DFT results

At the r²SCAN with a full core hole level, an O atom (of a hydroxyl; neighbours Zn at 2.01 Å (which has 4 O), Zn at 2.09 Å (5 O), In at 2.21 Å (6 O); H at 0.974 Å; 0.97 Å from the defect) at interstitial H (charge +1; as a hydroxyl; nearest metals Zn at 2.3 Å, Zn at 2.5 Å, Zn at 2.5 Å, In at 2.6 Å and Ga at 2.7 Å) in amorphous In-Ga-Zn oxide (In:Ga:Zn = 1:1:4) (1 eV broadening, energy scale calibrated to ZnO's measured peak) (remark: not checked against measurements; a learned potential made the glass) shows an O K-edge XAS peak cross-section (1st of 2 peaks) of 1.30 Mb and a cross section at the 2nd of 2 maxima in the O K-edge NEXAFS of 0.57 Mb.
According to r²SCAN with a full core hole, an O atom (neighbours Ga at 1.89 Å (which has 4 O), Ga at 1.90 Å (4 O), Ga at 1.97 Å (4 O); 3.83 Å from the defect) at an O vacancy (charge +2; the missing O was bonded to 2 In and 1 Ga; nearest metals In at 2.5 Å, Ga at 3.0 Å, In at 3.0 Å, Zn at 3.1 Å and In at 3.3 Å) in amorphous InGaZnO4 of low density (5.53 g/cm³) (1 eV broadening, energy scale calibrated to ZnO's measured peak) (remark: not checked against measurements; a learned potential made the glass) has an O K-edge XAS peak cross-section (1st of 2 peaks) of 1.56 Mb and a cross section at the 2nd of 2 maxima in the O K-edge NEXAFS of 0.59 Mb.
According to r²SCAN with half a core hole, an O atom (of a hydroxyl; neighbours Zn at 1.93 Å (which has 4 O), Zn at 2.07 Å (4 O), In at 2.43 Å (5 O); H at 0.979 Å; 0.98 Å from the defect) at interstitial H (charge +1; as a hydroxyl; nearest metals Zn at 2.4 Å, Zn at 2.5 Å, In at 2.8 Å, Ga at 3.0 Å and In at 3.1 Å) in a-InGaZnO (In:Ga:Zn = 2:1:2) (1 eV broadening applied, energy calibrant: measured ZnO peak) (remark: not checked against measurements; a learned potential made the glass) has an O K-edge XAS peak cross-section (1st of 2 peaks) of 1.19 Mb and a cross section at the 2nd of 2 maxima in the O K-edge NEXAFS of 1.54 Mb.
According to LAK with a full core hole on r²SCAN geometries, an O atom (neighbours Ga at 1.91 Å (which has 5 O), Ga at 2.08 Å (5 O), In at 2.18 Å (6 O), In at 2.19 Å (6 O)) in a-InGaZnO (In:Ga:Zn = 3:1:1) (quenched structure 1, no defects, broadening of 1 eV, energy axis shifted so the ZnO peak matches experiment) (remark: not checked against measurements; a learned potential made the glass) has an O K-edge XAS peak cross-section (1st of 2 peaks) of 1.21 Mb and a cross section at the 2nd of 2 maxima in the O K-edge NEXAFS of 1.00 Mb.
According to LAK with a full core hole on r²SCAN geometries, an O atom (of a hydroxyl; neighbours In at 2.12 Å (which has 6 O), In at 2.12 Å (5 O), In at 2.38 Å (6 O); H at 0.978 Å; 0.98 Å from the defect) at interstitial H (charge +1; as a hydroxyl; nearest metals In at 2.3 Å, In at 2.6 Å, Zn at 2.6 Å, In at 2.6 Å and In at 2.8 Å) in a-InGaZnO (In:Ga:Zn = 4:1:1) (1 eV broadening applied, energy calibrant: measured ZnO peak) (remark: not checked against measurements; a learned potential made the glass) has an O K-edge XAS peak cross-section (1st of 2 peaks) of 1.20 Mb and a cross section at the 2nd of 2 maxima in the O K-edge NEXAFS of 1.08 Mb.
At the r²SCAN with half a core hole level, an O atom (neighbours In at 2.14 Å (which has 6 O), In at 2.20 Å (5 O), In at 2.21 Å (6 O)) in amorphous In-Ga-Zn oxide (In:Ga:Zn = 5:1:6) (defect-free, quenched sample 2, 1 eV broadening, energy scale calibrated to ZnO's measured peak) (remark: not checked against measurements; a learned potential made the glass) shows an O K-edge XAS peak cross-section (1st of 2 peaks) of 1.12 Mb and a cross section at the 2nd of 2 maxima in the O K-edge NEXAFS of 1.13 Mb.
According to r²SCAN with a full core hole, an O atom (of a hydroxyl; neighbours Zn at 2.01 Å (which has 4 O), Zn at 2.08 Å (5 O), In at 2.36 Å (6 O); H at 0.970 Å; 0.97 Å from the defect) at interstitial H (charge +1; as a hydroxyl; nearest metals Zn at 2.4 Å, Zn at 2.6 Å, Zn at 2.9 Å, In at 2.9 Å and In at 3.4 Å) in a-InGaZnO (In:Ga:Zn = 1:1:2) (1 eV broadening applied, energy calibrant: measured ZnO peak) (remark: not checked against measurements; a learned potential made the glass) has an O K-edge XAS peak cross-section (1st of 3 peaks) of 1.16 Mb, a cross section at the 2nd of 3 maxima in the O K-edge NEXAFS of 0.51 Mb and a σ_abs at the 3rd of 3 O K-edge peaks of 0.48 Mb.
According to r²SCAN with half a core hole, an O atom (neighbours In at 2.07 Å (which has 5 O), Zn at 2.12 Å (4 O), In at 2.21 Å (6 O), In at 2.55 Å (5 O); 2.93 Å from the defect) at an O vacancy (charge +2; the missing O was bonded to 3 In; nearest metals In at 1.9 Å, In at 2.1 Å, In at 2.6 Å, Zn at 2.9 Å and Zn at 3.3 Å) in amorphous InZnO_x (In/Zn = 1/1) (1 eV broadening applied, energy calibrant: measured ZnO peak) (remark: not checked against measurements; a learned potential made the glass) has an O K-edge XAS peak cross-section (1st of 2 peaks) of 1.04 Mb and a cross section at the 2nd of 2 maxima in the O K-edge NEXAFS of 1.26 Mb.
At the r²SCAN with half a core hole level, an O atom (neighbours In at 2.12 Å (which has 5 O), In at 2.14 Å (5 O), In at 2.20 Å (5 O), Zn at 2.32 Å (5 O)) in a-InGaZnO (In:Ga:Zn = 10:1:1) (quenched structure 1, no defects, broadening of 1 eV, energy axis shifted so the ZnO peak matches experiment) (remark: not checked against measurements; a learned potential made the glass) shows an O K-edge XAS peak cross-section (1st of 2 peaks) of 1.13 Mb and a cross section at the 2nd of 2 maxima in the O K-edge NEXAFS of 1.08 Mb.
According to r²SCAN with half a core hole, an O atom (neighbours Zn at 2.07 Å (which has 4 O), In at 2.13 Å (5 O), In at 2.17 Å (6 O), In at 2.18 Å (6 O)) in amorphous In-Ga-Zn oxide (In:Ga:Zn = 5:1:3) (defect-free, quenched sample 4, 1 eV broadening, energy scale calibrated to ZnO's measured peak) (remark: not checked against measurements; a learned potential made the glass) has an O K-edge XAS peak cross-section (1st of 4 peaks) of 0.91 Mb, a cross section at the 2nd of 4 maxima in the O K-edge NEXAFS of 0.97 Mb, a σ_abs at the 3rd of 4 O K-edge peaks of 0.88 Mb and an O K-edge absorption cross section at the 4th of 4 peaks of 0.86 Mb.
According to r²SCAN with half a core hole, an O atom (neighbours Zn at 2.04 Å (which has 4 O), In at 2.15 Å (5 O), In at 2.18 Å (5 O), In at 2.26 Å (6 O)) in amorphous InZnO_x (In/Zn = 1/3) (quenched structure 4, no defects, broadening of 1 eV, energy axis shifted so the ZnO peak matches experiment) (remark: not checked against measurements; a learned potential made the glass) has an O K-edge XAS peak cross-section (1st of 3 peaks) of 1.31 Mb, a cross section at the 2nd of 3 maxima in the O K-edge NEXAFS of 0.95 Mb and a σ_abs at the 3rd of 3 O K-edge peaks of 0.41 Mb.
At the LAK with a full core hole on r²SCAN geometries level, an O atom (neighbours Ga at 1.84 Å (which has 4 O), Ga at 1.90 Å (5 O), In at 2.34 Å (6 O)) in amorphous In-Ga-Zn oxide (In:Ga:Zn = 2:2:1) (defect-free, quenched sample 1, 1 eV broadening, energy scale calibrated to ZnO's measured peak) (remark: not checked against measurements; a learned potential made the glass) shows an O K-edge XAS peak cross-section (1st of 2 peaks) of 1.09 Mb and a cross section at the 2nd of 2 maxima in the O K-edge NEXAFS of 1.02 Mb.
At the LAK with a full core hole on r²SCAN geometries level, an O atom (neighbours Ga at 1.83 Å (which has 4 O), Ga at 1.85 Å (4 O), In at 2.32 Å (6 O)) in a-InGaZnO (In:Ga:Zn = 1:2:1) (quenched structure 4, no defects, broadening of 1 eV, energy axis shifted so the ZnO peak matches experiment) (remark: not checked against measurements; a learned potential made the glass) shows an O K-edge XAS peak cross-section (1st of 3 peaks) of 1.08 Mb, a cross section at the 2nd of 3 maxima in the O K-edge NEXAFS of 1.01 Mb and a σ_abs at the 3rd of 3 O K-edge peaks of 0.48 Mb.
At the r²SCAN with half a core hole level, an O atom (neighbours Ga at 1.83 Å (which has 4 O), Zn at 1.98 Å (4 O), In at 2.16 Å (5 O), In at 2.57 Å (5 O); 3.87 Å from the defect) at an O vacancy (charge +2; the missing O was bonded to 3 In and 1 Zn; nearest metals Zn at 1.9 Å, In at 2.3 Å, In at 2.4 Å, In at 2.6 Å and In at 3.4 Å) in a-InGaZnO (In:Ga:Zn = 3:1:2) (1 eV broadening applied, energy calibrant: measured ZnO peak) (remark: not checked against measurements; a learned potential made the glass; includes a lasting rearrangement of the glass) shows an O K-edge XAS peak cross-section (1st of 4 peaks) of 1.06 Mb, a cross section at the 2nd of 4 maxima in the O K-edge NEXAFS of 1.04 Mb, a σ_abs at the 3rd of 4 O K-edge peaks of 0.77 Mb and an O K-edge absorption cross section at the 4th of 4 peaks of 0.38 Mb.
At the r²SCAN with half a core hole level, an O atom (neighbours Ga at 1.84 Å (which has 4 O), Zn at 1.99 Å (4 O), In at 2.22 Å (6 O), In at 2.61 Å (5 O)) in a-InGaZnO (In:Ga:Zn = 4:2:3) (quenched structure 2, no defects, broadening of 1 eV, energy axis shifted so the ZnO peak matches experiment) (remark: not checked against measurements; a learned potential made the glass) shows an O K-edge XAS peak cross-section (1st of 2 peaks) of 1.19 Mb and a cross section at the 2nd of 2 maxima in the O K-edge NEXAFS of 1.39 Mb.
At the r²SCAN with a full core hole level, an O atom (neighbours In at 2.10 Å (which has 5 O), In at 2.25 Å (6 O), In at 2.25 Å (6 O), In at 2.30 Å (6 O)) in amorphous In2O3 (a-In2O3) (quenched structure 1, no defects, broadening of 1 eV, energy axis shifted so the ZnO peak matches experiment) (remark: not checked against measurements; a learned potential made the glass) shows an O K-edge XAS peak cross-section (1st of 2 peaks) of 1.08 Mb and a cross section at the 2nd of 2 maxima in the O K-edge NEXAFS of 0.89 Mb.
According to r²SCAN with half a core hole, an O atom (neighbours Ga at 1.90 Å (which has 5 O), In at 2.10 Å (5 O), In at 2.20 Å (6 O), In at 2.32 Å (6 O)) in amorphous InGaO_x (In/Ga = 3/1) (quenched structure 3, no defects, broadening of 1 eV, energy axis shifted so the ZnO peak matches experiment) (remark: not checked against measurements; a learned potential made the glass) has an O K-edge XAS peak cross-section (1st of 2 peaks) of 0.98 Mb and a cross section at the 2nd of 2 maxima in the O K-edge NEXAFS of 1.00 Mb.
At the r²SCAN with half a core hole level, an O atom (neighbours In at 2.15 Å (which has 6 O), In at 2.19 Å (6 O), In at 2.25 Å (6 O), In at 2.27 Å (6 O)) in a-InGaZnO (In:Ga:Zn = 2:1:1) (quenched structure 3, no defects, broadening of 1 eV, energy axis shifted so the ZnO peak matches experiment) (remark: not checked against measurements; a learned potential made the glass) shows an O K-edge XAS peak cross-section (1st of 3 peaks) of 1.20 Mb, a cross section at the 2nd of 3 maxima in the O K-edge NEXAFS of 0.98 Mb and a σ_abs at the 3rd of 3 O K-edge peaks of 0.41 Mb.
At the r²SCAN with half a core hole level, an O atom (neighbours In at 2.07 Å (which has 5 O), In at 2.07 Å (6 O), In at 2.08 Å (6 O)) in amorphous In-Ga oxide (In:Ga = 1:1) (defect-free, quenched sample 2, 1 eV broadening, energy scale calibrated to ZnO's measured peak) (remark: not checked against measurements; a learned potential made the glass) shows an O K-edge XAS peak cross-section (1st of 2 peaks) of 1.03 Mb and a cross section at the 2nd of 2 maxima in the O K-edge NEXAFS of 1.19 Mb.
At the r²SCAN with half a core hole level, an O atom (of a hydroxyl; neighbours Ga at 1.95 Å (which has 5 O), Ga at 1.96 Å (5 O); H at 0.975 Å; 0.98 Å from the defect) at interstitial H (charge +1; as a hydroxyl; nearest metals Ga at 2.3 Å, Ga at 2.4 Å, Ga at 2.5 Å, Ga at 2.7 Å and Ga at 3.1 Å) in amorphous Ga2O3 (1 eV broadening, energy scale calibrated to ZnO's measured peak) (remark: not checked against measurements; a learned potential made the glass) shows an O K-edge XAS peak cross-section (1st of 3 peaks) of 0.84 Mb, a cross section at the 2nd of 3 maxima in the O K-edge NEXAFS of 1.56 Mb and a σ_abs at the 3rd of 3 O K-edge peaks of 0.95 Mb.
At the LAK with a full core hole on r²SCAN geometries level, an O atom (neighbours Ga at 1.88 Å (which has 4 O), Ga at 1.90 Å (4 O), Ga at 1.99 Å (5 O); 3.3 Å from the defect) at an O vacancy (charge +2; the missing O was bonded to 1 In, 1 Ga and 1 Zn; nearest metals Zn at 2.4 Å, In at 2.5 Å, Ga at 2.8 Å, Zn at 3.1 Å and Zn at 3.3 Å) in a-InGaZnO (In:Ga:Zn = 1:3:2) (1 eV broadening applied, energy calibrant: measured ZnO peak) (remark: not checked against measurements; a learned potential made the glass) shows an O K-edge XAS peak cross-section (1st of 3 peaks) of 1.22 Mb, a cross section at the 2nd of 3 maxima in the O K-edge NEXAFS of 0.58 Mb and a σ_abs at the 3rd of 3 O K-edge peaks of 0.63 Mb.